DFT results

Compound, Symmetry, Method, Result
RbPbVO5, C2/c, r²SCAN, main component V_zz of the EFG tensor at V -2.19 ×10²¹ V/m²; EFG asymmetry parameter η at the V site 0.78; V quadrupolar coupling magnitude 2.75 MHz; highest pure quadrupole resonance frequency of vanadium 0.551 MHz
GdRhBr6 (gadolinium rhodium bromide), "C2, No. 5", r²SCAN+rVV10, Gd magnetic moment 6.96 Bohr magnetons